With DFT (LDA), we obtain for Pt2Ge2TeSe (space group P21) (2 + 2 superlattice) (remark: doubtful: it includes the strain energy of another functional's geometry) a formation energy from the elements of -0.50 eV/atom.
With DFT-PBEsol, we obtain for MgMnMo2O8 (space group P-1) (2 + 2 superlattice) (remark: not the ground state; doubtful) a me* of 3.96 m_e.
With MS-PBEl, we obtain for the barium strontium gold silicide BaSrAu₂Si₂ (space group #187) (superlattice, 4/4 stacking) an average DOS within approximately ±0.4 eV of the Fermi level of 0.552 states/eV per atom.
With PET-OMAD-S (machine-learned potential), we obtain for intermetallic IrPb₂ (space group #225) an incompressibility of 94 GPa.